DFT results

1. KAlTi2O6 (Pmm2): SevenNet-0 (machine-learned potential) (remark: doubtful: it relaxed to a cell whose proportions differ from the given one's by over 8%) formation energy -2.75 eV/atom